{"formula": "Ba2TlIn", "sg": "Amm2", "xc": "DFT-r2SCAN", "DOS(EF) [per eV per atom]": 0.26}
{"formula": "Bi2Sn2Te5", "sg": "P-3m1", "xc": "r2SCAN+rVV10", "DOS(EF) [per eV per atom]": 0.043}
{"formula": "BaPd2P", "sg": "Cmmm", "xc": "DFT-r2SCAN", "DOS(EF) [per eV per atom]": 0.27}
{"formula": "Ru5Rh7", "sg": "Cmmm", "xc": "DFT-r2SCAN", "DOS(EF) [per eV per atom]": 0.91}
{"formula": "sodium nitride", "sg": "Pnma", "xc": "DFT-r2SCAN", "DOS(EF) [per eV per atom]": 0.035}
{"formula": "Sc2CuAg", "sg": "P4/mmm", "xc": "DFT-r2SCAN", "DOS(EF) [per eV per atom]": 0.66}
{"formula": "YMgNi2In4", "sg": "Amm2", "xc": "DFT-r2SCAN", "DOS(EF) [per eV per atom]": 0.41}
{"formula": "Ni2SnS3", "sg": "P-3m1", "xc": "DFT-r2SCAN", "DOS(EF) [per eV per atom]": 0.29}